DFT results

Calculations on C3 N3 Sn2 Zr8 [P-3m1] with r2SCAN (remark: metallic, and in good metals electrons carry most of the heat) yield a bulk over shear modulus of 1.57, a longitudinal sound speed of 6.82 km/s, a transverse sound speed of 4.00 km/s, a mean sound speed of 4.44 km/s, a Debye temperature of 534 K and a minimum lattice thermal conductivity of 1.4 W/(m K).
With r2SCAN, we obtain for Ba2Ga3Te6O16F5 [P4/mbm] a nearest neighbours (Ga–F) of 1.88 Å, a nearest neighbours (Te–O) of 1.88 Å, a nearest neighbours (Ga–O) of 1.91 Å, a nearest neighbours (Te–F) of 2.51 Å and a nearest neighbours (Ba–F) of 2.63 Å.